{"formula": "fluorinated (1̄11) face of monoclinic-phase HfO₂ carrying 18.3 fluorine atoms per square nanometer", "case": "surface Hf atom (bonded to 5 F and 2 O, and to O of the adsorbate; 1.0 Å below the adsorbate-free surface's top heavy atom) beside intact adsorbed SiMe3(OMe), coverage 0.76 per nm²", "xc": "r2SCAN ΔSCF on r2SCAN+rVV10 geometries", "remark": "its lab check passed, but had no case like this; the surface is metastable, as it has a lower form; its calibration, in a metal, may not carry over; a bond of the surface opens; less sure, as electrons probably drifted into a level that the hole pulls down; less sure for a transition metal in a compound", "Hf 4f7/2 BE (vs. E_vac of the adsorbate-free surface, one-point calibration to experiment) [eV]": 25.83}